At the PET-OMAD-S+D3(BJ) (machine-learned potential) level, GaAlN2 (space group No. 8) (Cm order with 44% unlike pairs) shows a formation energy of -1.11 eV per atom.

At the PBE level, Nd2O2Se (space group No. 164) (-2% biaxial strain in the (0001) plane) shows a spin polarization P close to the Fermi level of 100 %, a largest local magnetic moment (spin contribution) of 2.864 μ_B and a mean in-plane normal stress in the tension-positive convention of -3.268 GPa.

According to WC, Ca2ZrSnO6 (space group No. 123) has an electron band mass of 0.32 mₑ.

According to LDA, Sn3GeS2Se6 (space group No. 164) (-1.6% biaxial strain in the (0001) plane) has an E(ε) − E(0) of 4.854 meV per atom and a mean in-plane normal stress in the tension-positive convention of -2.148 GPa.

At the SCAN level, Ni2Sn (space group No. 194) (at 10 GPa) shows a cell volume per atom of 12.7 Å³/atom.

According to SevenNet-0 (machine-learned potential), Hf2ZrTiO8 (space group No. 1) has a cell volume per atom of 11.6 Å³/atom.

According to r2SCAN, HfWO5 (space group Pmn21) (-1% uniaxial strain along [001]) has an E(ε) − E(0) of 1.008 meV per atom and a longitudinal stress in uniaxial tension (+) or compression (−) of -2.133 GPa.

At the rVV10 level, Ge2Sc2Te5 (space group No. 164) shows a formation energy of -0.67 eV per atom.

According to optB88-vdW, KGaSSe (space group No. 156) has a D(E) averaged from about 0.2 eV below to about 0.2 eV above E_F of 0.724 states/eV per atom.

According to LDA, WCoCuAl (space group No. 99) (+2% uniaxial strain along [100]) has a D(E) averaged from about 0.2 eV below to about 0.2 eV above E_F of 0.579 states/eV per atom and a Fermi-surface average of v_F of 3.518 10⁵ m/s.

At the PBE level, RbScNiN2 (space group No. 115) shows a cell volume per atom of 18.9 Å³/atom.

According to PBEsol, Nb3ZrO8 (space group I-42m) (-0.75% biaxial strain in the (110) plane) has an E(ε) − E(0) of 0.444 meV per atom and a mean in-plane normal stress in the tension-positive convention of -1.145 GPa.

At the MACE-MPA-0 (machine-learned potential) level, SnSi (space group No. 51) (-3% biaxial strain in the (010) plane) shows a cell volume per atom of 26.4 Å³/atom.

According to MACE-MPA-0 (machine-learned potential), KLaHfPbO6 (space group No. 216) has a formation energy of -2.47 eV per atom.

At the WC level, Ba2SrTi3O9 (space group P3m1) shows a calculated E_g (direct) of 2.583 eV.

At the LDA level, HFeSe2 (space group No. 58) (+1.5% biaxial strain in the (100) plane) shows a cell volume per atom of 13.5 Å³/atom.

According to PBEsol, Mg3Hg3Zn2Se8 (space group Cmm2) has a m_h* (harmonic average over directions) of 0.203 mₑ, a Voigt–Reuss–Hill shear modulus of 17.12 GPa, a Young's modulus (Voigt–Reuss–Hill average) of 46.33 GPa, a Poisson's ratio (Voigt–Reuss–Hill average) of 0.353 and a longitudinal wave velocity of the polycrystalline aggregate of 3.631 km/s.

According to PBEsol, Ga3PAs2 (space group Cc) has a density of 4.960 g/cc, an average nearest-neighbor distance ⟨d_NN⟩ of 2.388 angstrom, a lattice parameter along the a axis of 6.838 angstrom, a unit cell dimension b of 11.85 angstrom, a c of 6.837 angstrom and an interaxial angle β in the conventional cell of 109.4 degrees.

At the PBE level, TiWIn6 (space group No. 12) shows a cell volume per atom of 21.0 Å³/atom.

At the PBE+D3(BJ) level, LiYPCl (space group No. 160) (+2.25% biaxial strain in the (0001) plane, other dimensions held) shows an E(ε) − E(0) of 6.941 meV per atom and a mean in-plane normal stress in the tension-positive convention of 2.516 GPa.

According to GW (G0W0@PBEsol), NaBiO3 (space group No. 161) has a calculated E_g (direct) of 1.440 eV.

According to PBE, AlGaNP (space group Pm) (+1.5% shear strain between [001] and [100]) has an E(ε) − E(0) of 0.565 meV per atom and a shear stress of 0.766 GPa.

At the LDA level, YInN2 (space group Pmmn) (remark: doubtful: it includes the strain energy of another functional's geometry) shows an energy relative to the Cmmm ordering of -21.70 meV per atom.

At the rigid-ion Morse (force field) level, GeTiO4 (space group P-6m2) shows a cell volume per atom of 22.0 Å³/atom.